Computed values

According to r2SCAN+rVV10, ordered Ba0.5Sr0.5AuAs (P-3m1) has a C_abs/V of a small sphere in water (400–700 nm) of 12 μm²/μm³ and a C_abs/V of a small sphere in water (700–1350 nm) of 3.1 μm²/μm³. According to HSE06, Na2AlBr5 (Cmcm) has a calculated smallest valence-to-conduction band separation at the same k-point of 4.11 eV and a calculated band gap with SOC of 4.05 eV. At the r2SCAN level, Mg6NiAg2 (P-62m) shows an ε_1 at 633 nm of -16 and an Im(ε) at 633 nm of 19. At the r2SCAN+U level, BaAgFeF7 (Cc) shows a fluorine 2p occupation number per atom of 5.7 and a centroid of the occupied F 2p PDOS (E_VBM = 0) of -2.97 eV. According to r2SCAN, Eu2SnO4 (Pbam) has an average QTAIM charge of Eu of 1.57 e, an average QTAIM charge of Sn of 2.39 e and an average QTAIM charge of O of -1.39 e. At the r2SCAN level, TlPaNpO6 (Imma) shows a ⟨V_Bader⟩(Tl) of 37.8 Å^3, a ⟨V_Bader⟩(Pa) of 15.9 Å^3, a ⟨V_Bader⟩(Np) of 14.1 Å^3 and a ⟨V_Bader⟩(O) of 17.0 Å^3. At the r2SCAN level, Sc2Ir6B (Fm-3m) shows a G of 143 GPa, a Young modulus of 363 GPa, a Poisson's ratio σ of 0.27, a theoretical density of 16.2 g cm⁻³, a bulk modulus under hydrostatic loading of 269 GPa and a universal elastic anisotropy index of 0.03. At the r2SCAN level, YSc2In3 (P4/mmm) shows a Sc–In nearest-neighbor distance of 3.07 Å and an Y–In nearest-neighbor distance of 3.25 Å. According to r2SCAN, LaZn4 (Cmcm) has a calculated band gap E_g of 0.0 eV. At the r2SCAN+rVV10 level, AlNSBr3 (P21/c) shows an n-type DOS effective mass of 14 m₀, an effective density of states in the conduction band at room temperature of 1.3e+21 cm^-3, an energy difference between the first and second conduction bands of 0.00 eV, an effective mass of holes of 2.7 m₀, a hole DOS effective mass of 2.6 m₀ and an effective valence band density of states (300 K) of 1e+20 cm^-3. According to r2SCAN, KBC4O8 (Cmcm) has a C11 of 32.0 GPa, a C12 of 0.3 GPa, a C13 of -0.7 GPa, a C22 of 99.1 GPa, a C23 of 5.2 GPa and a C33 of 34.1 GPa. According to r2SCAN+U, CaCu3Ga2Ta2O12 (Pn-3) has a tantalum 5d occupation number per atom of 2.4, a centroid of the occupied Ta 5d PDOS (E_VBM = 0) of -4.09 eV, an oxygen 2p occupation number per atom of 5.0 and a centroid of the occupied O 2p PDOS (E_VBM = 0) of -2.73 eV. According to r2SCAN+rVV10, TlSrSCl (R3m) has a volume per atom of 30 Å³ per atom. At the r2SCAN level, V2ReRu (P4/mmm) shows a calculated band gap E_g of 0.0 eV. According to r2SCAN, Ti4PdBi2 (I4/mcm) has a titanium 3d occupation number per atom of 2.9, an occupied Ti 3d band center relative to the Fermi level of -1.62 eV, a palladium 4d occupation number per atom of 9.1, an occupied Pd 4d band center relative to the Fermi level of -4.28 eV, a bismuth 6s occupation number per atom of 1.7 and an occupied Bi 6s band center relative to the Fermi level of -11.47 eV. At the r2SCAN level, Ca3Ag2Sn (P4/mmm) shows a total DOS at the Fermi energy calculated with SOC of 0.52 per eV per atom.